DFT results

| crystal | space group | system | theory | remark | result |
|---|---|---|---|---|---|
| SnSi3Ge4 | Pm | - | HSE06 | - | calculated largest energy gap near the Fermi level 0.708 eV; calculated HOMO-LUMO energy gap ΔEHL 0.708 eV |
| CaMgCu | P31m | - | TM | - | electronic density of states near the Fermi level (within about 0.4 eV) 0.609 states/eV per atom |
| trigonal Y3Pt2AuZn3 | P31m | Mn_{Pt} defect, 1 out of 6 | r2SCAN | - | lattice parameter a 7.317 Å; c-axis lattice parameter 3.866 Å; average distance from the dopant site to its 9 nearest neighbors 2.907 Å; relative change in volume per atom 0.684 % |
| monoclinic HfSn3S5Se3 | Pm | two-dimensional structure, 2-layer slab | r²SCAN+rVV10+SOC | - | calculated minimum vertical band gap 1.071 eV |
| tetragonal Mn2RuZnN | P4/mmm | - | PBEsol+DMFT | - | max. long-lived d moment (PM state) 2.934 μB; maximum instantaneous local moment of a d shell 3.242 μB |
| TaNbW2Co12 | Pmm2 | neutral Co vacancy (site 2 of 8), 32-atom cell, from the pure elements | r2SCAN | - | formation enthalpy 1.88 eV |
| SrLu2F8 | C2/m | - | r2SCAN | - | electron effective mass 0.63 mₑ |
| Chevrel phase CeMo6Se8 | R-3 | Mo_{Se}× defect (3-fold site), supercell of 30 atoms | PBEsol+SOC | doubtful | total spin magnetic moment of the cell 2.001 μB |